* Ga4TeSe3 (P63mc): r²SCAN net spin moment 0.00 μB per atom
* Nb2CBi2 (R-3m): r2SCAN+D4 net spin moment 0.00 μB per atom
* Sr2InRuO6 (C2/m), He in an interstitial position (He_i): r²SCAN E_b of one added He atom -1.37 eV, volume change on inserting one He atom 3.6 Å³, change in total magnetic moment of the cell on adding one He atom 0.00 μ_B
* ilmenite TiSnO3, carriers: holes: HSE06 with spin-orbit coupling where it matters, at 300 K HSE06 density-of-states hole mass m_dh 0.43 m_e